{"compound": "Ge(111), with one H on each top Ge atom", "system": "etch step (*Ge)SiH2Cl + HF(g) + H2O(g) → *GeH + H2O(g) + SiH2ClF(g) (HF breaking the last Si-Ge back bond, with H2O as the proton's relay), 1.25 nm² cell", "method": "r²SCAN+rVV10", "zero-point vibrational energy (ZPVE) correction to the barrier height from the adsorbed state [eV]": 0.03, "ΔE_ZPE of the transition state vs. separated reactants [eV]": 0.18, "zero-point contribution to the pre-reaction co-adsorption energy of the two molecules [eV]": 0.15, "ΔZPE of reaction (isolated reactants to isolated products) [eV]": 0.02}